With r2SCAN+rVV10, we obtain for CrSeS [R3m, no. 160] an imaginary part of the interband dielectric function at 3 eV of 8.7 and an imaginary part of the interband dielectric function at 5 eV of 6.9.
Calculations on A15 IrNb3 with r2SCAN meta-GGA yield an imaginary part of the interband dielectric function at 0.5 eV of 76, an imaginary part of the interband dielectric function at 0.75 eV of 76, an imaginary part of the interband dielectric function at 1 eV of 66, an imaginary part of the interband dielectric function at 1.25 eV of 46, an imaginary part of the interband dielectric function at 1.5 eV of 43 and an imaginary part of the interband dielectric function at 2 eV of 35.
With r2SCAN meta-GGA, we obtain for Rh6CaGeAs3 [P-6m2, no. 187] an imaginary part of the interband dielectric function at 3 eV of 14 and an imaginary part of the interband dielectric function at 5 eV of 7.5.
With r2SCAN meta-GGA, we obtain for GaIn4Zn [I422, no. 97] an imaginary part of the interband dielectric function at 0.5 eV of 279, an imaginary part of the interband dielectric function at 0.75 eV of 127, an imaginary part of the interband dielectric function at 1 eV of 69, an imaginary part of the interband dielectric function at 1.25 eV of 49, an imaginary part of the interband dielectric function at 1.5 eV of 35 and an imaginary part of the interband dielectric function at 2 eV of 17.
Calculations on Ni3La2P [Fmmm, no. 69] with r2SCAN meta-GGA yield an imaginary part of the interband dielectric function at 3 eV of 11 and an imaginary part of the interband dielectric function at 5 eV of 6.6.
Calculations on Ti2CoNi [P4/mmm] with r2SCAN meta-GGA yield an imaginary part of the interband dielectric function at 0.5 eV of 99, an imaginary part of the interband dielectric function at 0.75 eV of 48, an imaginary part of the interband dielectric function at 1 eV of 30, an imaginary part of the interband dielectric function at 1.25 eV of 22, an imaginary part of the interband dielectric function at 1.5 eV of 16 and an imaginary part of the interband dielectric function at 2 eV of 14.
Calculations on hcp Rh [P63/mmc] with r2SCAN meta-GGA yield an imaginary part of the interband dielectric function at 0.5 eV of 149, an imaginary part of the interband dielectric function at 0.75 eV of 94, an imaginary part of the interband dielectric function at 1 eV of 70, an imaginary part of the interband dielectric function at 1.25 eV of 52, an imaginary part of the interband dielectric function at 1.5 eV of 49 and an imaginary part of the interband dielectric function at 2 eV of 36.
With r2SCAN meta-GGA, we obtain for Au5Cu5Pd2 [C2/m, no. 12] an imaginary part of the interband dielectric function at 3 eV of 8.1 and an imaginary part of the interband dielectric function at 5 eV of 4.6.
With r2SCAN meta-GGA, we obtain for La2Ni4Sn3Sb [P-4m2] an imaginary part of the interband dielectric function at 3 eV of 11 and an imaginary part of the interband dielectric function at 5 eV of 7.9.
With r2SCAN meta-GGA, we obtain for Sn3Pd5Sr [Cmcm, no. 63] an imaginary part of the interband dielectric function at 3 eV of 7.5 and an imaginary part of the interband dielectric function at 5 eV of 5.4.
Calculations on SrLaAu10 [Pmmm] with r2SCAN meta-GGA yield an imaginary part of the interband dielectric function at 0.5 eV of 78, an imaginary part of the interband dielectric function at 0.75 eV of 43, an imaginary part of the interband dielectric function at 1 eV of 21, an imaginary part of the interband dielectric function at 1.25 eV of 14, an imaginary part of the interband dielectric function at 1.5 eV of 12 and an imaginary part of the interband dielectric function at 2 eV of 10.
Calculations on Ga2RhNiY [P4/nmm, no. 129] with r2SCAN meta-GGA yield an imaginary part of the interband dielectric function at 0.5 eV of 70, an imaginary part of the interband dielectric function at 0.75 eV of 44, an imaginary part of the interband dielectric function at 1 eV of 35, an imaginary part of the interband dielectric function at 1.25 eV of 25, an imaginary part of the interband dielectric function at 1.5 eV of 20 and an imaginary part of the interband dielectric function at 2 eV of 17.
With r2SCAN meta-GGA, we obtain for AlPtRh [I4mm, no. 107] an imaginary part of the interband dielectric function at 0.5 eV of 45, an imaginary part of the interband dielectric function at 0.75 eV of 39, an imaginary part of the interband dielectric function at 1 eV of 32, an imaginary part of the interband dielectric function at 1.25 eV of 29, an imaginary part of the interband dielectric function at 1.5 eV of 22 and an imaginary part of the interband dielectric function at 2 eV of 15.
With r2SCAN meta-GGA, we obtain for ScNiZnIn [F-43m] an imaginary part of the interband dielectric function at 0.5 eV of 19, an imaginary part of the interband dielectric function at 0.75 eV of 24, an imaginary part of the interband dielectric function at 1 eV of 34, an imaginary part of the interband dielectric function at 1.25 eV of 33, an imaginary part of the interband dielectric function at 1.5 eV of 28 and an imaginary part of the interband dielectric function at 2 eV of 12.
Calculations on Al2Mn [Cmcm, no. 63] with r2SCAN meta-GGA yield an imaginary part of the interband dielectric function at 0.5 eV of 50, an imaginary part of the interband dielectric function at 0.75 eV of 44, an imaginary part of the interband dielectric function at 1 eV of 38, an imaginary part of the interband dielectric function at 1.25 eV of 39, an imaginary part of the interband dielectric function at 1.5 eV of 36 and an imaginary part of the interband dielectric function at 2 eV of 26.
With r2SCAN meta-GGA, we obtain for IrMo2B2 [P4/mbm, no. 127] an imaginary part of the interband dielectric function at 0.5 eV of 29, an imaginary part of the interband dielectric function at 0.75 eV of 63, an imaginary part of the interband dielectric function at 1 eV of 44, an imaginary part of the interband dielectric function at 1.25 eV of 33, an imaginary part of the interband dielectric function at 1.5 eV of 28 and an imaginary part of the interband dielectric function at 2 eV of 26.
Calculations on ZnMn2Cr [Fm-3m, no. 225] with r2SCAN meta-GGA yield an imaginary part of the interband dielectric function at 3 eV of 14 and an imaginary part of the interband dielectric function at 5 eV of 7.5.
Calculations on Ru2FeW [P4/mmm, no. 123] with r2SCAN meta-GGA yield an imaginary part of the interband dielectric function at 3 eV of 32 and an imaginary part of the interband dielectric function at 5 eV of 11.
Calculations on SnIn2Ag [P-3m1, no. 164] with r2SCAN meta-GGA yield an imaginary part of the interband dielectric function at 0.5 eV of 112, an imaginary part of the interband dielectric function at 0.75 eV of 59, an imaginary part of the interband dielectric function at 1 eV of 42, an imaginary part of the interband dielectric function at 1.25 eV of 48, an imaginary part of the interband dielectric function at 1.5 eV of 33 and an imaginary part of the interband dielectric function at 2 eV of 14.
With r2SCAN meta-GGA, we obtain for Yb3Ge5 [P-62m, no. 189] an imaginary part of the interband dielectric function at 3 eV of 14 and an imaginary part of the interband dielectric function at 5 eV of 7.8.
With r2SCAN meta-GGA, we obtain for RhNi2B [Cmcm, no. 63] an imaginary part of the interband dielectric function at 0.5 eV of 131, an imaginary part of the interband dielectric function at 0.75 eV of 85, an imaginary part of the interband dielectric function at 1 eV of 58, an imaginary part of the interband dielectric function at 1.25 eV of 48, an imaginary part of the interband dielectric function at 1.5 eV of 35 and an imaginary part of the interband dielectric function at 2 eV of 20.
Calculations on IrNi3Hf4 [Pm, no. 6] with r2SCAN meta-GGA yield an imaginary part of the interband dielectric function at 3 eV of 14 and an imaginary part of the interband dielectric function at 5 eV of 11.
With r2SCAN+rVV10, we obtain for SnCa2P [Cmcm, no. 63] an imaginary part of the interband dielectric function at 0.5 eV of 6.1, an imaginary part of the interband dielectric function at 0.75 eV of 9.0, an imaginary part of the interband dielectric function at 1 eV of 11, an imaginary part of the interband dielectric function at 1.25 eV of 11, an imaginary part of the interband dielectric function at 1.5 eV of 11 and an imaginary part of the interband dielectric function at 2 eV of 15.
Calculations on AmRbO2 [P63/mmc, no. 194] with r2SCAN meta-GGA yield an imaginary part of the interband dielectric function at 0.5 eV of 0.03, an imaginary part of the interband dielectric function at 0.75 eV of 0.90, an imaginary part of the interband dielectric function at 1 eV of 5.6, an imaginary part of the interband dielectric function at 1.25 eV of 0.76, an imaginary part of the interband dielectric function at 1.5 eV of 0.57 and an imaginary part of the interband dielectric function at 2 eV of 0.98.